A pair made of C on the Si site and substitutional Mg on the Si site (C_Si–Mg_Si) in 4H-silicon carbide (P63mc) (in its lowest form at each charge) was studied in HSE06 (remark: not checked against measurements), where its thermodynamic transition level ε(-1/-2) relative to the valence band maximum at a hydrostatic volumetric strain of -1.5% equals 1.570 eV, its thermodynamic transition level ε(-1/-2) relative to the valence band maximum at a hydrostatic volumetric strain of +1.5% equals 1.553 eV, its thermodynamic transition level ε(-1/-2) relative to the valence band maximum under -2% biaxial strain in the (001) plane equals 1.546 eV, its thermodynamic transition level ε(-1/-2) relative to the valence band maximum under +2% biaxial strain in the (001) plane equals 1.424 eV, its ε(-1/-2) − E_VBM for the lowest-energy orientation under [100] uniaxial stress at -1% strain equals 1.517 eV and its ε(-1/-2) − E_VBM for the lowest-energy orientation under [100] uniaxial stress at +1% strain equals 1.511 eV.
an α-In2Se3-type monolayer of Al2Te3 (uniform polarization reversal at fixed lattice, starting with the fourfold metal below and sixfold above, s is the path length over all atoms) was studied in r2SCAN+rVV10 (remark: not checked against measurements), where its change in electrostatic potential from the vacuum below to the vacuum above at s = 0.28 Å along the path equals -1.43 V, its change in electrostatic potential from the vacuum below to the vacuum above at s = 0.56 Å along the path equals -1.38 V, its change in electrostatic potential from the vacuum below to the vacuum above at s = 0.84 Å along the path equals -1.30 V, its change in electrostatic potential from the vacuum below to the vacuum above at s = 1.14 Å along the path equals -1.17 V, its change in electrostatic potential from the vacuum below to the vacuum above at s = 1.44 Å along the path equals -1.04 V and its change in electrostatic potential from the vacuum below to the vacuum above at s = 1.75 Å along the path equals -0.86 V.
Within r2SCAN-D4/SMD//B3LYP-D4 with no outer waters, the aqueous conversion of [Sc(C6H4O2)(H2O)4]⁺ (octahedral, singlet, ligand bound by 2 phenolic O) to [Sc(C6H5O2)(OH)(H2O)3]⁺ (octahedral, singlet, ligand bound by 1 phenolic O and 1 phenolic OH, protonated at coordinated phenolic O) (balanced by liquid water; ligand, in any protonation state: catecholate) (remark: not checked against measurements) is found to have a standard Gibbs energy change at 25 °C of 18.2 kJ/mol.
The reaction AsHC(CH3)3* → AsH* + H* + CH2C(CH3)2(g) (β-hydride elimination; the group's β H atom goes to a surface Ga atom that is two bonds from its site) at a threefold atom at the trench's edge and the dimer atom that it bears (Ga-AsHC(CH3)3 and As-H) on otherwise clean (001) surface of GaAs in the β2(2×4) structure (2.55 nm² cell) was studied in transition-state theory on rev-vdW-DF2//r2SCAN+rVV10 (remark: not checked against measurements; a lower path may exist; the reference surface relaxed to a lower form), where its log10(k/s⁻¹) at 400 °C equals -4.6, its log10(k/s⁻¹) at 550 °C equals -1.3 and its log10(k/s⁻¹) at 700 °C equals 0.9.
Substitutional Ge on the Y site (Ge_Y) in C-type yttrium(III) oxide (charge 0, spin 1/2, on the Y site with 6 O at a mean 2.28 Å, about C3 symmetry, nucleus: Ge with 3 O at 1.89 Å, part of the defect and with the most spin) was studied in HSE06 (remark: this charge is never the stable one; the isotropic part lacks core polarization), where its isotropic ⁷³Ge hyperfine constant equals -951 MHz and its uniaxial part (A∥ − A_iso)/2 of the Ge-73 hyperfine tensor equals -14.5 MHz.
Sc on Zr's site next to Ta on Zr's site in monoclinic ZrO2 (P21/c) (charge +1, spin 1/2, about C1 symmetry, nucleus: O with 1 Sc at 2.06 Å and 2 Zr at 2.07 to 2.12 Å, 2.84 Å from the atom with the most spin) was studied in HSE06, where its net p-electron spin within the atom's projector augmented-wave sphere equals 0.035 electrons.
Zn_Hf near the a-HfO2/a-InGa3Zn2O8 interface (0.9 Å into the amorphous HfO2 from interface 2, at a site bonded to 6 O) was studied in HISS (remark: one site in one model; shallow levels aren't counted; includes a wider rearrangement of the stack), where its stable charge state at the VBM of amorphous InGa3Zn2O8 equals 2 e and its most stable charge state when EF lies at the CBM of a-InGa3Zn2O8 equals -2 e.
A pair made of substitutional F on the O site and substitutional W on the Hf site (F_O–W_Hf) in HZO (Pc) (polar orthorhombic phase, Hf and Zr in alternate (001) planes, charge +1, spin 1, on the O site with 2 Hf and 1 Zr at a mean 2.11 Å, about C1 symmetry, nucleus: O with 1 W at 2.07 Å, 2 Zr at 2.15 to 2.28 Å and 1 Hf at 2.23 Å, 2.07 Å from the atom with the most spin) was studied in HSE06, where its isotropic ¹⁷O hyperfine constant A_iso equals 1.19 MHz, its anisotropic ¹⁷O hyperfine coupling constant b (A∥ = a + 2b) equals 2.17 MHz, its N↑ − N↓ in the atom's Voronoi cell equals 0.065 electrons and its net p-electron spin within the atom's projector augmented-wave sphere equals 0.017 electrons.